Calculated properties

h-BN in P63/mmc, Al on B's site next to Al on B's site, at the measured lattice, charge +1, spin 1/2, about C2 symmetry, nucleus: B with 3 N at 1.41 to 1.43 Å, 1.41 Å from the atom with the most spin by HSE06 → e²qQ/h for ¹¹B 3.87 MHz, EFG asymmetry parameter η 0.15, net spin within the atom's Voronoi cell -0.002 electrons, integrated s spin density inside the atomic PAW sphere -0.005 electrons, p-orbital spin population in the atom's PAW sphere -0.012 electrons